We ran HSE06 on a S_Te center (site 2 of 2) in La4GeTe3 in Cmmm, no. 65 (substitution level 1/12) and found that its substitution energy is -0.86 eV.

When an As_O center (next to 3 Ca and 3 Mg) in Ca2MgO3 in P-3m1, no. 164 (substitution level 1/12) is calculated with MACE-MPA-0 (machine-learned potential), the substitution energy is 7.13 eV.

When a Sn_In center (site 2 of 3) in In3PAs2 in P2_1, no. 4 (substitution level 1/12) is calculated with LDA (remark: doubtful: it includes the strain energy of another functional's geometry), the substitution energy is 0.89 eV.

When a Ti_In center (site 3 of 7) in In7AlP2Sb6 in Pm, no. 6 (substitution level 1/14) is calculated with PET-OMat-S (machine-learned potential), the substitution energy is 0.40 eV.

We ran SG4 on a Cd_Ag center in SrLa2Ag2Al7 in C2/m, no. 12 (substitution level 1/6) (remark: doubtful: it includes the strain energy of another functional's geometry) and found that its substitution energy is 0.25 eV.

When a Fe_Al center in chalcopyrite CuAlS2 (substitution level 1/8) is calculated with r2SCAN, the substitution energy is 1.91 eV.

When a Bi_Cd center in CdB2GeO6 in R-3, no. 148 (substitution level 1/4) is calculated with PBEsol, the substitution energy is 2.34 eV.

When a Cl_Se center (6-fold site) in Sb2SeTe2 in P-1, no. 2 (substitution level 1/6) is calculated with r2SCAN+D3(BJ), the substitution energy is -0.18 eV.